{"compound": "AlLiSe2", "space_group": "Pna2_1", "method": "r2SCAN", "atomic volume [Å3/atom]": 23.3}
{"compound": "AuCuTeSe3", "space_group": "P2_1/m", "method": "Boltzmann equation in r2SCAN", "remark": "without scattering by electrons", "r2SCAN Boltzmann-transport lattice thermal conductivity anisotropy (highest/lowest direction) at 300 K": 2.97, "lattice thermal conductivity along the least conductive direction at 300 K (BTE, r2SCAN) [W m-1 K-1]": 1.42, "r2SCAN BTE lattice thermal conductivity at 300 K, averaged over x, y and z [W m-1 K-1]": 3.07, "average lattice thermal conductivity at 300 K for a grain size of 50 nm (r2SCAN) [W m-1 K-1]": 1.5}